Q: What does r²SCAN molecular dynamics give for the recoil ejection of N from the surface of N/Mo(100) at a coverage of 10.1 atoms/nm² (7.976 eV primary knock-on atom N in the topmost position, 5 N–Mo bonds to the slab, directed along the normal toward vacuum, 0.79 nm² cell, 0 K, one simulation)?
A: The net upward shift of the nitrogen atom 5.26 fs into the trajectory is 0.54 angstrom, the net upward shift of the nitrogen atom 11.23 fs into the trajectory is 1.07 angstrom, the net upward shift of the nitrogen atom 17.38 fs into the trajectory is 1.50 angstrom, the net upward shift of the nitrogen atom 27.39 fs into the trajectory is 2.01 angstrom, the net upward shift of the nitrogen atom 43.31 fs into the trajectory is 2.56 angstrom and the net upward shift of the nitrogen atom 62.54 fs into the trajectory is 3.01 angstrom.